Computed values

r²SCAN run on MnFe2 in Fmmm, (001) surface, 11.9 Å film (remark: doubtful: it includes the strain energy of another functional's geometry) finished: specific surface energy = 2.7 J/m^2
PBEsol run on tantalum disilicide in P3212, trigonal, substitutional Au impurity at the Si site (Au_Si), 1/18 substitution finished: electronic density of states near the Fermi level (within about 0.4 eV) = 0.286 states/eV per atom